Simulation summary

crystal; space group; case; experiment; functional; remark; result
Mo4SSe5Te2; Pm, no. 6; -; -; r²SCAN+rVV10; -; volume 21.5 Å³ per atom
CuGeBi; F-43m; -; -; PET-OMat-S (machine-learned potential); -; lowest optical phonon at the zone centre (negative if imaginary) 63.65 cm⁻¹
NH4At; Imm2, no. 44; ε_biax = +1% in the (001) plane; -; r²SCAN; -; "energy relative to the unstrained cell 0.203 meV/atom; mean in-plane stress, positive in tension 0.183 GPa"
Mg2CdI6; C2/m; -; -; rVV10; -; "shear modulus (Hill average) 9.79 GPa; Young's modulus (Hill average) 25.22 GPa; Poisson's ratio (Hill average) 0.288"
Mn2ZrO6; P-31m, no. 162; -; -; r²SCAN0; not the ground state; net moment 0.67 μB per atom
beta-SrBr2; -; -; -; revPBE0; -; lowest optical phonon at the zone centre (negative if imaginary) 92.07 cm⁻¹
Cr2SrF6; P-31m, no. 162; -; -; r²SCAN+rVV10; -; net moment 0.89 μB per atom
Al2C3N6; R-3c, no. 167; -; -; HSE; -; theoretical smallest direct gap 4.256 eV
LuY3B4; Cm, no. 8; -; -; GGA-PBEsol; -; volume 17.3 Å³ per atom
PbAu3Sr2; R-3m, no. 166; -; -; optB88-vdW; without LO-TO splitting; top optical phonon 138 cm⁻¹
ZnO; Pm-3n; -; ZnO (wurtzite, P63mc): thermal conductivity 60 W/(m K) (300 K); GGA-PBEsol; -; "lowest optical phonon at the zone centre (negative if imaginary) 87.47 cm⁻¹; mean lattice thermal conductivity at 300 K 16.88 W/(m K); mean lattice thermal conductivity at 300 K with a single isotope of each element 17.64 W/(m K)"
VIrPd; P63/mmc; -; -; HSE; -; volume 13.9 Å³ per atom
Zn3Mg3S2Se2Te2; C2, no. 5; -; -; r²SCAN; -; volume 25.3 Å³ per atom
IrLiCs2Cl6; Fm-3m, no. 225; -; -; GGA-PBEsol; -; "density 4.527 g/cm³; mean distance to the nearest neighbour 2.617 Å; lattice constant a 9.981 Å; mean distance from the Cs site to its 12 nearest neighbours 3.532 Å"
HfAgGa; P-6m2; -; -; MS2; -; "density of states within about 0.2 eV of the Fermi level 0.541 states/eV per atom; mean Fermi velocity 4.712 10⁵ m/s"
AlB7N8; P3m1, no. 156; -; -; RS-DDH; -; theoretical band gap 4.97 eV
V2Ni3O8; P-1, no. 2; -; -; PBEsol+DMFT; -; "largest lasting moment of a d shell in the paramagnet 1.851 μB; largest instantaneous moment of a d shell 1.898 μB"
TeAsI; P6_3mc, no. 186; -; -; rVV10; -; "hole mass (harmonic mean over directions) 0.655 m_e; shear modulus (Hill average) 15.02 GPa; Young's modulus (Hill average) 38.16 GPa; elastic constant C11 59.20 GPa; elastic constant C12 21.46 GPa"
LaKTe2; R-3m, no. 166; -; -; r²SCAN; -; static permittivity 11.9
PbSiO4; P222_1, no. 17; -; -; MACE-MPA-0 (machine-learned potential); -; volume 19.0 Å³ per atom
V2FePd5; I4/mmm; -; -; GGA-PBEsol; -; "elastic constant C13 159.3 GPa; elastic constant C33 301.6 GPa; elastic constant C44 112.4 GPa; largest spin moment on one atom 3.250 μB; Poisson's ratio (Hill average) 0.320; longitudinal speed of sound in a polycrystal 5.545 km/s"
AlZnAgSc; F-43m, no. 216; keeping the ScCuZnAl lattice; -; DFT-LDA; -; "density of states within about 0.2 eV of the Fermi level 0.276 states/eV per atom; mean Fermi velocity 8.192 10⁵ m/s"
Y2O2BrI; P4mm, no. 99; [110], [001] shear strain component = +6.75%; -; rVV10; without LO-TO splitting; top optical phonon 514 cm⁻¹
Cu2CaSiS4; I-42m, no. 121; -; -; SevenNet-0 (machine-learned potential); -; "shear modulus (Hill average) 15.03 GPa; Young's modulus (Hill average) 41.63 GPa; elastic constant C11 109.4 GPa; elastic constant C12 68.28 GPa; elastic constant C13 56.77 GPa; elastic constant C33 51.16 GPa"
PbSn2Pt3; R32, no. 155; -; -; HSE; -; energy of formation -0.59 eV per atom
AlBN2; Pmc2_1, no. 26; ε_biax = -1.2% in the (100) plane; -; optPBE-vdW; -; "energy relative to the unstrained cell 4.962 meV/atom; mean in-plane stress, positive in tension -7.942 GPa"
GaPt2CaSr; Imm2, no. 44; ε_biax = -1.5% in the (010) plane; -; optB88-vdW; -; density of states within about 0.2 eV of the Fermi level 0.391 states/eV per atom
Os3Ti2Zr; P-3m1, no. 164; -; -; r²SCAN; doubtful: it includes the strain energy of another functional's geometry; energy of formation -0.72 eV per atom
Ru4NiAl5; P4/mmm; -; -; PET-OMat-S (machine-learned potential); without LO-TO splitting; top optical phonon 348 cm⁻¹
ZrRhNiCu; Pmmm; +4.5% uniaxial strain along [001], other dimensions held; -; GGA-PBEsol; without LO-TO splitting; top optical phonon 214 cm⁻¹
Si2Ge3C; Imm2; -; -; r²SCAN; -; longest distance from Si to its first shell of neighbours 2.397 Å
InAgAuCu; I-4m2, no. 119; -; -; r²SCAN; -; "density of states within about 0.2 eV of the Fermi level 0.295 states/eV per atom; mean Fermi velocity 11.95 10⁵ m/s"